| crystal | system | method | remark | highest filled level relative to the wurtzite phase's (aligned at the anions) [eV] | lowest empty level relative to the wurtzite phase's (aligned at the anions) [eV] |
|---|---|---|---|---|---|
| layered hexagonal GaN doped with 25 cat% Cr, held flat | zero stress, one Ga₃₆Cr₁₂N₄₈ special quasirandom structure (SQS) | HSE06 on r²SCAN+rVV10 geometries | not checked against measurements; an electronic state is unsure | -0.77 | -0.23 |
| zinc blende ZnO with Si on 2.08% of the cation sites and compensating vacancies on 2.08% of the cation sites | stress-free, one quasi-random Zn46SiO48 cell | HSE06 on r²SCAN+rVV10 geometries | not checked against measurements | 0.07 | -0.11 |
| AlN, layered hexagonal, buckling suppressed by constraint, cation-site dopants Be (12.5%) and Ge (12.5%) | zero stress, one Al₃₆Be₆Ge₆N₄₈ special quasirandom structure (SQS) | HSE06 on r²SCAN+rVV10 geometries | not checked against measurements | 1.12 | 0.07 |
| Al₀.₆₇Sc₀.₃₃N:Hf,C (layered hexagonal, planarity enforced, Hf = 4.17% of cations, C = 4.17% of anions) | zero stress, one Al₃₀Sc₁₆Hf₂C₂N₄₆ special quasirandom structure (SQS) | HSE06 on r²SCAN+rVV10 geometries | not checked against measurements | 0.80 | -0.62 |
| rock salt Al0.75Sc0.25N with Zn on 4.17% of the cation sites and Si on 4.17% of the cation sites | stress-free, one quasi-random Al32Sc12Si2Zn2N48 cell | HSE06 on r²SCAN+rVV10 geometries | not checked against measurements | 0.86 | -0.48 |
| layered hexagonal (held flat) AlN with Sr on 4.17% of the cation sites and Si on 4.17% of the cation sites | stress-free, one quasi-random Al44Sr2Si2N48 cell | HSE06 on r²SCAN+rVV10 geometries | not checked against measurements | 0.59 | 0.09 |
| layered hexagonal AlN doped with 8.33 cat% Sb, held flat | zero stress, one Al₄₄Sb₄N₄₈ special quasirandom structure (SQS) | HSE06 on r²SCAN+rVV10 geometries | not checked against measurements | 0.63 | 0.04 |
| (Mg, Zr)-codoped Al₀.₇₅Sc₀.₂₅N in the rocksalt structure (8.33% and 8.33% of cation sites, respectively) | zero stress, one Al₂₈Sc₁₂Zr₄Mg₄N₄₈ special quasirandom structure (SQS) | HSE06 on r²SCAN+rVV10 geometries | not checked against measurements | 0.60 | -0.58 |
| layered hexagonal (held flat) Zn0.67Mg0.33O with Sn on 4.17% of the cation sites and compensating vacancies on 4.17% of the cation sites | stress-free, one quasi-random Zn28Mg16Sn2O48 cell | HSE06 on r²SCAN+rVV10 geometries | not checked against measurements | 0.06 | 0.10 |
| Al₀.₇₅Sc₀.₂₅N, layered hexagonal, buckling suppressed by constraint, cation-site dopants Mg (4.17%) and Si (4.17%) | zero stress, one Al₃₂Sc₁₂Si₂Mg₂N₄₈ special quasirandom structure (SQS) | HSE06 on r²SCAN+rVV10 geometries | not checked against measurements | 1.10 | -0.17 |
| layered hexagonal (held flat) GaN with Mg on 4.17% of the cation sites and Ta on 2.08% of the cation sites | stress-free, one quasi-random Ga45Mg2TaN48 cell | HSE06 on r²SCAN+rVV10 geometries | not checked against measurements | 0.52 | 0.00 |